PBEsol+D3(BJ) predicts that CuHg2GaTe3S (Cm) (remark: doubtful: it includes the strain energy of another functional's geometry) has a ΔE_mix vs. I-42m CuHg2GaS4 and I-42m CuHg2GaTe4 of 15.43 meV per atom.